First-principles data

With r²SCAN ΔSCF, we obtain for an O atom (bonded to 2 Hf at 2.01 to 2.02 Å and 1 Ti at 2.13 Å; 2.9 Å from the defect's centre; 2.1 Å into the monoclinic HfO2(001) from the electrode's outer plane) at interstitial C (0.5 Å outside the electrode's outer plane) in a stack of monoclinic-phase HfO2(001) capacitor with Ti3AlC(001) electrodes (remark: atoms' shifts narrowly missed their lab check; one small model of the interface; the stack's own moments are left out) a XPS binding-energy shift of O 1s from the same atom's defect-free value of -0.16 eV.